At the PBEsol level, cubic CsCdCl3 (+3% biaxial strain in the (001) plane) shows a strain energy of 9.926 meV atom⁻¹ and an average of the two in-plane principal stresses (tension taken as positive) of 1.797 GPa.
According to GFN1-xTB (tight binding), ordered InSb0.25P0.75 (space group P-43m) (+4.5% biaxial strain in the (001) plane) has a strain energy of 19.83 meV atom⁻¹ and an average of the two in-plane principal stresses (tension taken as positive) of 2.483 GPa.
According to LDA, ordered Sn0.5Ge0.5Se (space group Pmn21) (+2.4% biaxial strain in the (010) plane) has a strain energy of 7.385 meV atom⁻¹ and an average of the two in-plane principal stresses (tension taken as positive) of 1.948 GPa.
At the PBEsol level, ordered Mg0.2Hg0.6Zn0.2Te (space group Imm2) (+1.5% biaxial strain in the (100) plane) shows a strain energy of 3.027 meV atom⁻¹ and an average of the two in-plane principal stresses (tension taken as positive) of 0.993 GPa.
According to MACE-MPA-0 (machine-learned potential), BiSbO4 (space group Cmmm) (-1.6% biaxial strain in the (001) plane) has a strain energy of 5.784 meV atom⁻¹ and an average of the two in-plane principal stresses (tension taken as positive) of -3.967 GPa.
At the PET-MAD-S 1.6 (machine-learned potential) level, ordered Ga0.5Al0.5N (space group P3m1) (-2.4% biaxial strain in the (10-10) plane) shows a strain energy of 16.05 meV atom⁻¹ and an average of the two in-plane principal stresses (tension taken as positive) of -10.11 GPa.
At the PET-MAD-S 1.6 (machine-learned potential) level, a sheet of TeI (-1.5% biaxial strain in its plane) shows a strain energy of 1.404 meV atom⁻¹ and a mean normal membrane stress (tension positive) of -0.299 N/m.
According to GFN1-xTB (tight binding), Ga2AlPAs2 (space group Imm2) (+2.4% uniaxial strain along [001], other dimensions held) has a strain energy of 3.604 meV atom⁻¹ and a uniaxial normal stress (compression negative) of 2.107 GPa.
According to SevenNet-0 (machine-learned potential), La2YAl3O9 (space group Cmmm) (+2.4% biaxial strain in the (001) plane) has a strain energy of 12.78 meV atom⁻¹ and an average of the two in-plane principal stresses (tension taken as positive) of 7.624 GPa.
According to revPBE+D3(BJ), CdCl2 (space group R-3m) (+2% biaxial strain in the (0001) plane) has a strain energy of 3.781 meV atom⁻¹ and an average of the two in-plane principal stresses (tension taken as positive) of 1.210 GPa.
At the PET-OMAD-S (machine-learned potential) level, Sc3RuIr2P3 (space group Amm2) (-1% biaxial strain in the (010) plane) shows a strain energy of 3.196 meV atom⁻¹ and an average of the two in-plane principal stresses (tension taken as positive) of -3.525 GPa.
At the PET-OMat-S+D3(BJ) (machine-learned potential) level, ordered Mg0.5Zn0.5O (space group R-3m) (-2.25% uniaxial strain along [0001]) shows a strain energy of 4.071 meV atom⁻¹ and a uniaxial normal stress (compression negative) of -5.878 GPa.